Simulation summary

crystal  symmetry  system  experiment  method  valence band maximum below the vacuum level [eV]
W₂MoS₄Se₂  -  nanosheet  -  AM05  5.58
TiO₂(B)  C2/m, monoclinic  (100) face, 17.6 Å slab  TiO2 (phase not stated): ionisation energy 7.3 eV  WC  7.47